## trigonal Bi2Cl2STe (P3m1)
r2SCAN+D3(BJ) results
lowest optical phonon at the zone centre (negative if imaginary): 20.12 cm⁻¹

## BaSr3Pd (I4mm)
SCAN+rVV10 results
density of states within about 0.2 eV of the Fermi level: 0.664 states/eV per atom

## orthorhombic IrNb (Cmcm)
r2SCAN results
energy of formation: -0.58 eV/atom

## orthorhombic Ge4SiSn (Imm2)
r2SCAN results
volume: 24.2 Å³/atom

## rhombohedral F6MoV (R-3), under uniaxial strain of +1.5% in the [11-20] direction
HSE06 results
remark: without LO-TO splitting
top optical phonon: 628 cm-1

## rhombohedral Cd3Mg2S4Se (R3m)
MACE-MPA-0 (machine-learned potential) results
elastic constant C44: 12.62 GPa
Poisson's ratio (Hill average): 0.364
longitudinal speed of sound in a polycrystal: 4.269 km/s
transverse speed of sound in a polycrystal: 1.973 km/s
elastic Debye temperature: 224.0 K

## orthorhombic La2O4SeTeY2 (Amm2)
PBEsol results
mean electronic relative permittivity: 6.749
long-wavelength refractive index (mean over directions): 2.598

## monoclinic Al4Nb4VW3 (P2/m)
SCAN results
remark: doubtful: it includes the strain energy of another functional's geometry
energy of mixing from NbVAl and NbWAl in the Imma structure: -8.251 meV/atom

## orthorhombic GaInS2Se (Cmc2_1), under uniaxial strain of -2.25% in the [010] direction
GW (G0W0@r2SCAN) results
calculated smallest direct gap: 2.601 eV

## trigonal Cd5HgS4Se2 (P3m1)
PBEsol results
energy of formation: -0.54 eV/atom

## monoclinic CN3Nb2Ti2 (Pm)
optB88-vdW results
density of states within about 0.2 eV of the Fermi level: 0.685 states/eV per atom

## rhombohedral Bi2PdPt2 (R-3m), +2% isotropic strain within the (0001) plane
HSE06 results
volume: 21.6 Å³/atom